First-principles data

Task: estimate the DFT (LDA) result for SnCaS₂ in P4/mmm, no. 123.
Answer: lowest zone-centre optic mode frequency (negative when imaginary) 80.26 cm⁻¹

Q: What does DFT-r2SCAN give for RuCa₄ in Pm3̄m, no. 221?
A: The lowest zone-centre optic mode frequency (negative when imaginary) is 46.47 cm⁻¹.